First-principles data

BaThTe4 (P-1) | r2SCAN+rVV10 | density: 7.27 g/cm^3 | E_coh: 4.58 eV/atom | electronic DOS g(EF): 0.045 per eV per atom